[GGA-PBEsol] CrMo3N4 (P-6m2), manganese on the chromium site, 1/4 substitution: ΔE_sub = 0.8 eV
[rSCAN] rhombohedral NbKO3 (R3m), tungsten on the niobium site, 1/7 substitution (remark: doubtful: it includes the strain energy of another functional's geometry): ΔE_sub = 1.8 eV